First-principles data

| Compound | Space group | Case | Functional | Remark | Spin-spin contribution to the zero-field splitting D [MHz] | Absolute value of the rhombic ZFS parameter E (spin-spin part) [MHz] |
|---|---|---|---|---|---|---|
| 4H-silicon carbide | #186 | Mg-on-Si substitution neighboring an Al-on-Si substitution (Mg(Si)–Al(Si)), 4H, charge state -1, S = 1, Si(h) and Si(k) sites, approx. Cs symmetry | DD-PBE0 on HSE06 geometries | such values missed their lab check; not corrected for spin contamination | 1679 | 383 |